When the (11-20) facet of wurtzite Si0.5Ge0.5 (H-terminated 7.8 Å slab) is calculated with HSE06@PBE, the calculated bandgap is 2.33 eV. Experimentally, Si0.5Ge0.5 (alloy, amorphous) has an optical gap of 1.43 eV (film, hydrogenated a-Si,Ge:H, about 50 at.% Ge, magnetron sputtered, Tauc plot).

We ran PBE+D3(BJ) on hexagonal InS (P-6m2) and found that its calculated bandgap is 0.75 eV. In the lab, InS (orthorhombic, Pnnm) shows a band gap of 2.07 eV (4.2 K).

When the (1 0 0) facet of tetragonal SnPbSeTe (P4/nmm) (6.6 Å thick film) is calculated with HSE, the calculated bandgap is 0.69 eV.

We ran PBE+D3(BJ) on the (10-10) facet of hexagonal TlSe (P63/mmc) (17.9 Å thick film) and found that its calculated bandgap is 0.00 eV. In the lab, bulk TlSe (tetragonal, I4/mcm) shows a band gap of 0.75 eV.